Simulation summary

Formula	Symmetry	System	Theory	Remark	Substitution energy E_sub [eV]
clinopyroxene MgGeO3	-	tin substituting for germanium (Sn_{Ge}), 1 in 8	HSE06	-	1.4
BeHg3S4	P1	indium substituting for mercury (In_{Hg}) (site 3 of 3), 1 in 12	PET-MAD-S 1.6 (machine-learned potential)	-	-1.2
La3Pt4	R-3	lutetium substituting for lanthanum (Lu_{La}), 1 in 12	r2SCAN+SOC	doubtful: it includes the strain energy of another functional's geometry	0.0
AgGaTe2	I-42d	lutetium substituting for silver (Lu_{Ag}), 1 in 8	BLYP	doubtful	-1.2
V3Mo	Fm-3m	niobium substituting for molybdenum (Nb_{Mo}), 1 in 8	PET-OMAD-S (machine-learned potential)	-	0.5
Sc5HfCu4	P4/mmm	niobium substituting for hafnium (Nb_{Hf}), 1 in 4	PET-OMat-S (machine-learned potential)	-	0.3
Hf4Co7Ge6	Im-3m	tungsten substituting for hafnium (W_{Hf}), 1 in 8	PET-OMat-S (machine-learned potential)	-	2.8
ZrPt2Ag	I4/mmm	Ir substituting for Pt, 1 in 16	r2SCAN-L	doubtful: it includes the strain energy of another functional's geometry	0.5
Ag2ZnSiO4	Pc	As substituting for Zn, 1 in 4	LDA	doubtful: it includes the strain energy of another functional's geometry	2.4
CsKCl2F2	I4mm	barium substituting for cesium (Ba_{Cs}), 1 in 5	HSE06	-	-3.9
ScCoCuSn	F-43m	iron substituting for copper (Fe_{Cu}), 1 in 8	r2SCAN	-	0.4
MgB4	Pnma	lutetium substituting for magnesium (Lu_{Mg}), 1 in 8	PET-OMAD-S (machine-learned potential)	-	-1.0